According to DFT-HSE06, interstitial F near the interface of amorphous Al2O3 on amorphous InGaZn4O7 (5.3 Å into the amorphous Al2O3 from interface 1, bonded to 2 Al at charge +1, bonded to 1 Al at charge -1) (remark: one site in one model; the glass itself may hold the carrier; includes a wider rearrangement of the stack; involves a charge at which the stack's own anions bond to each other; its depth differs with its charge; this method missed its lab check) has a transition level above valence band of amorphous InGaZn4O7 (+1/-1) of 0.97 eV, a transition level below conduction band of amorphous InGaZn4O7 (+1/-1) of 1.51 eV, a transition level above valence band of amorphous Al2O3 (+1/-1) of 1.12 eV and a transition level below conduction band of amorphous Al2O3 (+1/-1) of 4.32 eV.